crystal  symmetry  case  theory  phonon frequency below which 50% of the heat is carried for a grain size of 100 nm [cm^-1]  phonon frequency below which 90% of the heat is carried for a grain size of 100 nm [cm^-1]
ThRu₄P₁₂  Im3̄  absolute temperature 300 K  r²SCAN  147  271
Sr₄As₂Te  Fd3̄m  absolute temperature 300 K  r2SCAN+rVV10  46  99
ZnVSiO₅  P1̄  absolute temperature 300 K  r2SCAN+U  112  365
AgSnTeO₆  C2/c  absolute temperature 600 K  r²SCAN  68  201